Calculated properties

## tetragonal lead titanate
hybrid DFT (HSE06) results
calculated lowest direct band-gap energy E_dir: 3.507 eV